At the DFT-HSE06 level, hexagonal RbAlAsH (P6₃mc) shows a density ρ of 3.354 g/cc, a mean nearest-neighbor separation of 2.136 Å, a unit cell dimension a of 4.096 Å, a lattice parameter c of 12.84 Å and an As-site bond length averaged over the 3 nearest neighbours of 2.490 Å.
According to DFT-PBEsol, orthorhombic Cr₂Pd₃Pt₃ (Fmmm) (collinear AFM, moments changing sign from one (010) plane to the next) has a density ρ of 14.65 g/cc and a mean nearest-neighbor separation of 2.712 Å.
According to DFT-r2SCAN, trigonal PbLa₂Se₃ (P3̄m1) has a density ρ of 6.873 g/cc, a mean nearest-neighbor separation of 3.044 Å, a unit cell dimension a of 4.328 Å, a lattice parameter c of 10.75 Å and a Pb-site bond length averaged over the 6 nearest neighbours of 3.093 Å.
At the DFT-r2SCAN level, Ca3Se2S (Pm) shows a density ρ of 2.931 g/cc, a mean nearest-neighbor separation of 2.820 Å, a unit cell dimension a of 8.899 Å, a lattice parameter b of 4.463 Å, a lattice parameter c of 9.242 Å and a β (conventional cell) of 106.7 deg.